In experiments on unstrained V2O5 (Pmmn), the static permittivity is 13.84. PBEsol predicts that B-V2O5 (C2/c) (+4.5% shear strain between [001] and [010]) has a static permittivity of 67.7. PBEsol predicts that BiNaFr2H2F4 (I4/mmm) has a static permittivity of 12.1. r²SCAN predicts that Mg5S3Te2 (Imm2) has a static permittivity of 7.1. PBEsol predicts that the cesium potassium calcium arsenide CsKCa2As2 (P4mm) has a static permittivity of 14.2. r²SCAN+D3(BJ) gives ZnHfN2 (I-42d) (+2.4% biaxial strain in the (001) plane, other dimensions held) a static permittivity of 12.0. PBEsol gives NaLi3H4Se4 (C2) a static permittivity of 5.7. PBEsol gives Sr2SeF2 (I4/mmm) a static permittivity of 12.6. r²SCAN predicts that Zn3MgSi4As8 (P1) has a static permittivity of 12.0.